First-principles data

According to r²SCAN on HSE06 geometries, the W_Hf–Zr_Hf complex in monoclinic hafnium oxide (charge +1, spin 1/2, about C1 symmetry, nucleus: Hf with 7 O at 2.03 to 2.24 Å, 3.3 Å from the atom with the most spin) (remark: hardly checked against measurements for such a metal; the isotropic part lacks core polarization) has a Hf-177 isotropic HFCC of 9.37 MHz and a ¹⁷⁷Hf anisotropic hyperfine parameter b (A∥ = a + 2b) of 0.42 MHz.